First-principles data

Cu in Fm-3m, no. 225, Rh_Cu + H_i defect complex, cell with 108 lattice sites, defect–defect distance 1.67 Å, 3 bridging host atoms, H 3-fold coordinated to Cu
functional: r2SCAN
minimum H-Cu distance: 1.66 Å